Simulation summary

Y2MgCu (P4/mmm) | r2SCAN meta-GGA | B0: 53 GPa
MgBeSi2As4 (I-4) | r2SCAN + SOC | SO split-off energy: 0.28 eV | spin-splitting energy ΔE (VB): 0.00 meV | conduction-electron spin splitting: 0.00 meV
Ra2SrUO6 (P21/c) | r2SCAN meta-GGA | ΔHf: -3.29 eV/atom
Ca(HSeO3)2·H2O (P-1) | r2SCAN shifted to the HSE06 gap | refractive index in the long-wavelength limit: 1.72 | electronic dielectric constant: 2.96 | refractive index at 589 nm: 1.74 | birefringence in the long-wavelength limit: 0.073 | optical anisotropy Δn (589 nm): 0.078 | reciprocal dispersive power: 44
RbH3P2O6 (P-1) | r2SCAN meta-GGA | ΔHf: -1.80 eV/atom
K4NaF5 (R-3m) | r2SCAN meta-GGA | mean Bader atomic volume of potassium: 19.0 Å^3 | mean Bader atomic volume of sodium: 9.0 Å^3 | mean Bader atomic volume of fluorine: 17.7 Å^3
Mg2MnTaO6 (P1) | r2SCAN+U | spin splitting between the valence band edges: 1.30 eV | onset of opposite-spin states above the bottom of the conduction band: 1.88 eV
Ti2Pd8Ge (Immm) | r2SCAN meta-GGA | Bader partial charge averaged over Ti sites: 1.57 e | Bader partial charge averaged over Pd sites: -0.46 e | Bader partial charge averaged over Ge sites: 0.52 e
ordered PtIn0.5Al0.5 (Pmmm) | r2SCAN meta-GGA | CIE 1976 lightness: 80 | CIELAB red-green coordinate a*: -2 | CIE 1976 b* coordinate: 3 | C*: 4
Ti6Si2P (P-62m) | r2SCAN meta-GGA | ΔHf: -0.90 eV/atom
KTlGa2Cl8 (R-3) | HSE06 hybrid DFT | calculated lowest direct bandgap: 6.28 eV | calculated E_gap with SO coupling: 5.93 eV | calculated min. direct gap (incl. SOC): 6.00 eV
Ba2GaSnAs (P21/m) | r2SCAN+rVV10 | elastic modulus c44: 23.9 GPa | elastic modulus c55: 13.2 GPa | elastic modulus c66: 14.6 GPa | elastic modulus c15: 2.9 GPa | elastic modulus c25: -1.9 GPa | elastic modulus c35: 4.0 GPa
ScTaCoRu (P4mm) | r2SCAN meta-GGA | total magnetic moment per atom: 0.28 μB per atom
BiMgTeO6 (P-31c) | r2SCAN meta-GGA | Bader partial charge averaged over Bi sites: 2.32 e | Bader partial charge averaged over Mg sites: 1.76 e | Bader partial charge averaged over Te sites: 3.43 e | Bader partial charge averaged over O sites: -1.25 e
SrAu5Ge2 (Immm) | r2SCAN meta-GGA | imaginary dielectric function ε2 (interband only) at 0.5 eV: 38 | imaginary dielectric function ε2 (interband only) at 0.75 eV: 36 | imaginary dielectric function ε2 (interband only) at 1 eV: 36 | imaginary dielectric function ε2 (interband only) at 1.25 eV: 23 | imaginary dielectric function ε2 (interband only) at 1.5 eV: 18 | imaginary dielectric function ε2 (interband only) at 2 eV: 21
CH3NH3AsO2·H2O (P21) | r2SCAN+rVV10 | elastic modulus c11: 25.8 GPa | elastic modulus c12: 19.2 GPa | elastic modulus c13: 17.2 GPa | elastic modulus c22: 57.0 GPa | elastic modulus c23: 16.4 GPa | elastic modulus c33: 28.8 GPa